Simulation summary

Formula	System	Theory	Remark	Result
Mo(110) (clean surface)	surface Mo atom (bonded to H and 10 Mo, and to F of the adsorbate; level with the adsorbate-free surface's top heavy atom) beside reacted HF (split into F (on Mo) and H (on Mo)), surface coverage 0.89 nm⁻²	r²SCAN on r²SCAN+rVV10 geometries	other products may be lower	Bader charge on Mo in the ground state 0.33 e; Bader charge of Mo with the core hole (hole charge included) -0.10 e
wurtzite Al0.75Sc0.25N with La on 16.7% of the cation sites	(0001) film at 0% biaxial strain, one quasi-random Al28Sc12La8N48 cell	r²SCAN+rVV10	-	Bader charge of Al (average) 2.48 e; Bader charge of La (average) 1.80 e; Bader charge of Sc (average) 1.88 e; Bader charge of N (average) -2.22 e